First-principles data

monoanion [Fe(C$_2$H$_5$O$_7$P$_2$)(H$_2$O)$_4$]⁻ in water solution, octahedral, quintet, ligand bound by 2 phosphoryl O, protonated at alcohol O and phosphoryl O; ligand, in any protonation state: 1-hydroxyethane-1,1-diphosphonate
functional: ωB97M-V/SMD//B3LYP-D4 with no outer waters
minimum Wiberg bond order for Fe–O(P) bonds to the ligand: 0.16
max WBI(Fe–O_phosphoryl) to the ligand: 0.25
smallest WBI between Fe and a coordinated water molecule: 0.14
largest Fe–O(water) Wiberg bond index: 0.15